Computed values

Formula; Symmetry; Case; Method; Remark; Result
cubic perovskite strontium titanate; -; hole-type charge carriers; r2SCAN+SOC; -; "Seebeck coefficient at 900 K (doping 1e+18 per cm³) 845 μV/K; Seebeck coefficient at 900 K (doping 1e+19 per cm³) 647 μV/K; Seebeck coefficient at 900 K (doping 1e+20 per cm³) 449 μV/K; Seebeck coefficient at 900 K (doping 1e+21 per cm³) 252 μV/K"
monoclinic BiInS; C2/m; conduction electrons; r2SCAN+SOC; The undoped crystal's own electrons and holes change the coefficient by 10 μV/K or more up to 10¹⁸ per cm³ at 600 K and up to 10¹⁹ at 900 K, and the second set's often at heavier doping and lower temperature too. Those values hang on the gap, and on giving electrons and holes the same relaxation time. r2SCAN usually makes a gap too narrow. HSE06 gives these bands a gap of 0.41 eV; "Seebeck coefficient at 900 K (doping 1e+18 per cm³) -34 μV/K; Seebeck coefficient at 900 K (doping 1e+19 per cm³) -151 μV/K; Seebeck coefficient at 900 K (doping 1e+20 per cm³) -135 μV/K"